Computed values

ordered Cd0.5Zn0.5Cl2 (C2/m) / r²SCAN+D3(BJ) (remark: doubtful) / orientationally averaged effective hole mass (harmonic average): 1.516 m₀
KMg3ZnAsO3 (Amm2) / PBE (remark: doubtful) / orientationally averaged effective hole mass (harmonic average): 0.608 m₀
KCuNb2O6 (R32) / PW91 / orientationally averaged effective hole mass (harmonic average): 3.759 m₀
SrPbS2O6 (Pm) / LAK / orientationally averaged effective hole mass (harmonic average): 1.581 m₀
rhombohedral bismuth selenide (R-3m), 2D sheet, 1 monolayer / LDA / orientationally averaged effective hole mass (harmonic average): 0.612 m₀
MgCd4ZnS6 (Pm) / BLYP / orientationally averaged effective hole mass (harmonic average): 0.434 m₀
Ba3TaNbO8 (R3m) / LDA (remark: doubtful) / orientationally averaged effective hole mass (harmonic average): 2.212 m₀
ordered In0.5Ga0.5N (Cm) / PBE+D3(BJ) / orientationally averaged effective hole mass (harmonic average): 0.165 m₀
ferroelectric LiNbO3 (R3c) / PBE / orientationally averaged effective hole mass (harmonic average): 2.027 m₀
K8ZnHgP2As2 (Pm) / PBE (remark: doubtful) / orientationally averaged effective hole mass (harmonic average): 2.131 m₀
Al3InGa2P2Sb4 (C2) / LDA / orientationally averaged effective hole mass (harmonic average): 0.123 m₀ / In2GaPSb2–Al2GaPSb2 mixing energy (I-4m2 endmembers as reference): 0.195 meV atom⁻¹
MgPbO2 (P4mm), 2D sheet, layer count 2 / rev-vdW-DF2 (remark: doubtful) / orientationally averaged effective hole mass (harmonic average): 0.821 m₀